Calculated properties

h-BN [P63/mmc], O on N's site next to interstitial H, at the measured lattice, charge 0 / r2SCAN meta-GGA (remark: such values missed their lab check, which had only other elements) / B 1s binding energy shift relative to defect-free bulk in the initial-state approximation (single atom 1.0 Å from the defect centre): -0.34 eV / initial-state contribution to the B 1s XPS binding-energy shift from the pristine crystal, averaged over 2 atoms 1.9 Å from the defect centre: 1.18 eV / B 1s binding energy shift relative to defect-free bulk in the initial-state approximation (single atom 3.0 Å from the defect centre): 0.00 eV / B 1s binding energy shift relative to defect-free bulk in the initial-state approximation (single atom 3.5 Å from the defect centre): 0.31 eV / initial-state contribution to the B 1s XPS binding-energy shift from the pristine crystal, averaged over 2 atoms 3.6 Å from the defect centre: -0.05 eV